{"formula": "amorphous In-Zn oxide (In:Zn = 2:1)", "case": "In atom (bonded to 5 O; to 6 O without the defect; 2.45 Å from the defect) at an O vacancy holding two H (charge +2; as one H on metal and a hydroxyl; the missing O was bonded to 4 In; nearest metals In at 1.9 Å, In at 2.0 Å, In at 2.4 Å, In at 2.6 Å and In at 3.3 Å)", "xc": "LAK on r2SCAN geometries", "remark": "such values missed their lab check, which had only other elements; a learned potential made the glass; includes a lasting rearrangement of the glass", "¹¹⁵In NMR quadrupolar coupling parameter C_Q [MHz]": 268}